We ran r2SCAN+rVV10 on a (100)-oriented As2K3Sc surface (Ibam) and found that its surface energy is 0.29 J/m2. We ran r2SCAN+rVV10 on ThPd (Pnma) and found that its formation energy is -0.75 eV/atom. When AlF3 (Pm-3m) is calculated with HSE06, the theoretical least direct gap is 11.00 eV. As measured, AlF3 (R-3c) has a band gap of 11.0 eV (approximate value). When HPd4Zr8 (P-42m) (spin-restricted) is calculated with r2SCAN, the volume is 18.7 Å³/atom.